DFT results

* rhombohedral InAsNi2O6 (R3, rhombohedral), with the lattice vectors of InSbNi2O6: HSEsol calculated smallest direct gap 2.274 eV, maximum site-projected spin moment 1.698 μ_B
* Cs2Rb2Cl3Br (P4mm), -0.8% biaxial strain in the (100) plane: PBE+D4 calculated smallest direct gap 4.685 eV
* trigonal In3P2As (P3m1, trigonal): GW (G₀W₀@PBE) calculated smallest direct gap 0.655 eV
* monoclinic Ge4SSeTe2 (Pm, monoclinic), +3.38% [100]/[010] shear strain: B3LYP calculated smallest direct gap 1.446 eV
* BaTiO3 (Amm2): rSCAN calculated smallest direct gap 2.994 eV [observed: BaTiO3 (tetragonal, P4mm): smallest direct gap = 3.13 eV (single crystal, 298 K, from k^2 extrapolation, optical absorption edge)]
* cubic tungstia, -3% strain along [110], no Poisson relaxation: GGA-PBE calculated smallest direct gap 1.591 eV [observed: unstrained WO3 (P21/c): smallest direct gap = 3.5 eV (direct optical gap, photoelectrochemical)]
* cubic ordered LiBr0.75Cl0.25 (Pm-3m, cubic), +3.38% [001]/[110] shear strain: r²SCAN calculated smallest direct gap 6.015 eV
* monoclinic Ga8Te3Se3S2 (Pm, monoclinic), +6.75% [100]/[010] shear strain: HSE06@PBE calculated smallest direct gap 1.109 eV